PBEsol on HSE06 geometries gives Mn on Ga's site next to interstitial Li in wurtzite GaN (P63mc) (charge +1, spin 2, about C1 symmetry) a combined contribution of all gallium atoms to the net spin magnetisation of 0.15 electrons, a combined contribution of all lithium atoms to the net spin magnetisation of 0.03 electrons, a combined contribution of all manganese atoms to the net spin magnetisation of 3.53 electrons and a combined contribution of all nitrogen atoms to the net spin magnetisation of 0.30 electrons.

DD-PBE0 on HSE06 geometries gives Ge replacing Ga next to Mg replacing Ga in beta-Ga₂O₃ (q = +1, S = 1/2, 4-fold and 6-fold coordinated Ga sites with mean O–Ga distances of 1.84 and 2.00 Å, approximate C1 symmetry) a combined contribution of all gallium atoms to the net spin magnetisation of -0.02 electrons, a combined contribution of all germanium atoms to the net spin magnetisation of 0.00 electrons, a combined contribution of all magnesium atoms to the net spin magnetisation of 0.00 electrons and a combined contribution of all oxygen atoms to the net spin magnetisation of 1.03 electrons.